LiAuS2 (C2/m), (010) surface, 12.4 Å film / SCAN (remark: doubtful: it includes the strain energy of another functional's geometry) / surface energy per unit area 1.1 J m⁻²